Simulation summary

compound, symmetry, case, method, remark, result
nickel trialuminide, Pnma, "brittle cleavage parallel to the (001) crystallographic plane, cementite-type structure, axes c < a < b, cut between atomic planes 1.10 Å apart, with Al outermost on both sides", DFT (r2SCAN), not checked against measurements, ideal work of separation to form two surfaces relaxed with (1×1) periodicity 2.92 J/m^2; unrelaxed work of separation (both surfaces combined) 3.20 J/m^2; critical cleavage stress σ_c for rigid separation 21.4 GPa; opening displacement at peak traction 0.54 Å; ideal work of separation per severed bond (no relaxation) 0.48 eV
copper dialuminide, I4/mcm, "brittle cleavage parallel to the (110) crystallographic plane, C16, Al terminations of 1 and 2 Al/cell on the two faces, interlayer distance at the cut 1.35 Å", PBEsol on rescaled r²SCAN geometries, not checked against measurements, "ideal work of separation to form two surfaces relaxed with (1×1) periodicity 2.62 J/m^2; unrelaxed work of separation (both surfaces combined) 2.70 J/m^2; critical stress σ_c for rigid cleavage, estimated at the r²SCAN peak-stress opening 16.9 GPa"
Mo, Im-3m, "cleavage through a sheet of Cu on Mo sites in the (100) plane, 2.52 Cu per nm² or 1 per 4 primitive cells of the plane, neutral cell, cut between atomic planes 1.58 Å apart", r²SCAN+rVV10 on r²SCAN geometries, not checked against measurements; r2SCAN probably overstates the clean faces' magnetism, Griffith work of fracture after relaxation (both fracture surfaces together) 6.69 J/m^2
scandium nitride, Fm-3m, "brittle cleavage parallel to the (211) crystallographic plane, for a stepped cleave in a cell measuring 6.36 by 7.79 Å", DFT (r2SCAN), not checked against measurements; may depend on the slab's thickness, "relaxed cleavage energy (sum over both faces, most stable structure found in r2SCAN) 5.61 J/m^2"